Calculated properties

With HSE06 hybrid DFT, we obtain for HgGa4As4Se [R3m] a lattice constant a of 4.057 angstrom, a unit-cell edge length c of 50.57 angstrom, a density of 5.930 g/cc and an average nearest-neighbor distance of 2.467 angstrom.